compound & symmetry & system & theory & remark & isotropic ⁶⁹Ga hyperfine coupling a [MHz] & axial ⁶⁹Ga hyperfine coupling b (A∥ = a + 2b) [MHz] \\
\hline
wurtzite GaN & P63mc & Si on Ga's site next to interstitial N, charge +1, spin 1/2, about Cs symmetry, nucleus: Ga with 4 N at 1.91 to 1.94 Å, 2.6 Å from the atom with the most spin & DD-PBE0 on HSE06 geometries & the isotropic part lacks core polarization & 110 & 17.3 \\